DFT results

Crystal, Symmetry, Case, Method, Result
Cu3GaSe4, "Pmn21, orthorhombic", start: r²SCAN, G0W0@r²SCAN, G0W0 quasiparticle lifetime of electrons 2 eV above the Fermi level 23.8 fs; single-shot GW inelastic MFP of excited electrons at 2 eV 5.0 nm; hot-hole lifetime at 2 eV (G0W0) 1.4 fs; hole IMFP at 2 eV (G0W0) 0.1 nm; single-shot GW inelastic MFP of excited electrons at 5 eV 1.1 nm
ordered Mg0.125Hg0.5Cd0.375, "I4/mmm, tetragonal", start: r²SCAN, G0W0@r²SCAN, G0W0 quasiparticle lifetime of electrons 2 eV above the Fermi level 13.2 fs; single-shot GW inelastic MFP of excited electrons at 2 eV 17.3 nm; hot-hole lifetime at 2 eV (G0W0) 10.1 fs; hole IMFP at 2 eV (G0W0) 11.8 nm; single-shot GW inelastic MFP of excited electrons at 5 eV 3.4 nm
Hf4S7Cl, P3m1, start: r²SCAN, G0W0@r²SCAN, G0W0 quasiparticle lifetime of electrons 2 eV above the Fermi level 1.5 fs; single-shot GW inelastic MFP of excited electrons at 2 eV 0.5 nm; single-shot GW inelastic MFP of excited electrons at 5 eV 0.5 nm
Ir2Be3, "I4/mmm, tetragonal", start: r²SCAN, G0W0@r²SCAN, G0W0 quasiparticle lifetime of electrons 2 eV above the Fermi level 9.8 fs; single-shot GW inelastic MFP of excited electrons at 2 eV 6.3 nm; hot-hole lifetime at 2 eV (G0W0) 3.9 fs; hole IMFP at 2 eV (G0W0) 1.6 nm; single-shot GW inelastic MFP of excited electrons at 5 eV 2.6 nm